Q: What does vdW-DF-cx give for a VNbS₄(010) slab (space group Cmmm, No. 65) (film thickness 16.6 Å)?
A: The density of states within about 0.2 eV of the Fermi level is 0.606 states/eV per atom.